{"formula": "NbRuSb half-Heusler", "case": "gap: G0W0, wavelength: 589, thickness: 50", "xc": "G0W0@r2SCAN", "calculated G0W0 band gap to which the spectrum is shifted [eV]": 0.59}
{"formula": "monoclinic Nd₂C₂S", "sg": "C2/c", "xc": "HSE06", "remark": "4f levels left out", "calculated bandgap energy [eV]": 0.00}
{"formula": "orthorhombic bismuth manganite", "expt.": "BiMnO3 (perovskite): density = 8.43 g/cm³ (from unit-cell volume)", "xc": "r2SCAN", "crystal density [g/cc]": 8.73, "E_hull (compound itself excluded from the hull) [meV atom⁻¹]": 47, "E_coh per atom [eV/atom]": 4.47, "density of states at the Fermi energy [per eV per atom]": 0.14}
{"formula": "trigonal RbPSe₃", "sg": "P3₁21", "xc": "r2SCAN+rVV10", "crystal density [g/cc]": 3.94, "E_hull (compound itself excluded from the hull) [meV atom⁻¹]": -12, "E_coh per atom [eV/atom]": 3.14}
{"formula": "Cu2ZnSnS4", "sg": "I-4", "xc": "r2SCAN+rVV10", "calculated bandgap energy [eV]": 0.48}
{"formula": "orthorhombic Fe₃Zn₅(221)", "sg": "Cmmm", "xc": "r2SCAN", "surface energy γ [J/m^2]": 1.49}
{"formula": "trigonal PbAs₂O₆", "sg": "P3̄1m", "xc": "G0W0@r2SCAN", "G0W0 onset of fast impact ionisation for electrons [eV]": 9.11, "calculated G0W0 band gap used for the impact ionization rates [eV]": 4.68, "G0W0 onset energy for rapid impact ionization by hot holes [eV]": 7.9, "electron lifetime τ(E_c + 15 eV) from G_0W_0 [fs]": 2.07}
{"formula": "tetragonal Ti₄CoBi₂", "sg": "I4/mcm", "xc": "r2SCAN", "volume per atom [Å³ per atom]": 19.4}